Calculated properties

MgIrGe (magnesium iridium germanide) (P-62m) was studied in MS-PBEl, where its DOS near EF (about ±0.4 eV) equals 0.330 states/eV per atom. ordered ZrSe0.25S0.75 (I4mm) was studied in GFN1-xTB (tight binding), where its DOS near EF (about ±0.4 eV) equals 3.360 states/eV per atom. Nb8V2Mo intermetallic (C2/m) was studied in vdW-DF3-opt2, where its DOS near EF (about ±0.4 eV) equals 1.312 states/eV per atom. Within AM05, Mg2Pt5Sb (magnesium platinum antimonide) (Pbam) is found to have a DOS near EF (about ±0.4 eV) of 0.368 states/eV per atom. Within DFT (r2SCAN), a neutral Rh vacancy in RhPtNi2Ge2 (P4mm) (24-atom cell) is found to have a DOS near EF (about ±0.4 eV) of 0.393 states/eV per atom. Within DFT (r2SCAN), a substitutional Au impurity at the Ir site in CaIr4Zn8 intermetallic (I4/mmm) (6.25% Au) is found to have a DOS near EF (about ±0.4 eV) of 0.342 states/eV per atom. Mn2VGeN (I4/mcm) was studied in DFT (r2SCAN) (remark: doubtful), where its DOS near EF (about ±0.4 eV) equals 0.547 states/eV per atom, its spin polarization near EF equals -42.46 % and its maximum local spin moment equals 3.461 μB. Within HISS, Pd3CuGa2 intermetallic (P4/mmm) is found to have a DOS near EF (about ±0.4 eV) of 0.263 states/eV per atom. A neutral Si-on-Mo antisite in MoSi2O6 (C2/c) (36-atom cell) was studied in DFT-PBEsol, where its DOS near EF (about ±0.4 eV) equals 0.234 states/eV per atom. Hg substituting for In in NbMn4In (F-43m) (1 in 4) was studied in DFT-PBEsol, where its DOS near EF (about ±0.4 eV) equals 1.164 states/eV per atom, its spin polarization near EF equals 35.50 %, its net spin magnetisation per cell equals 12.16 μB and its maximum local spin moment equals 0.914 μB. Ru substituting for Ir in IrGe4 (P3121) (1 in 6) was studied in hybrid DFT (HSE06), where its DOS near EF (about ±0.4 eV) equals 0.182 states/eV per atom. W2Mo2Si6GeC9 (R3m) (middle pair) was studied in rev-vdW-DF2, where its DOS near EF (about ±0.4 eV) equals 0.348 states/eV per atom.